Rh₃Ru₂FeTi₂B₂ in Pbam by r2SCAN => average atomic basin volume of titanium from Bader analysis 9.5 Å3, average atomic basin volume of iron from Bader analysis 10.4 Å3, average atomic basin volume of ruthenium from Bader analysis 16.5 Å3, average atomic basin volume of rhodium from Bader analysis 16.0 Å3, average atomic basin volume of boron from Bader analysis 7.1 Å3